DFT results

* 1T-stannic selenide, free-standing 2D crystal, layer count 4: PBE+D3(BJ) ionization energy 5.8 eV